| Formula | Symmetry | Functional | Volume [Å³ per atom] |
|---|---|---|---|
| CaRhIr | P4122 | r2SCAN meta-GGA | 18 |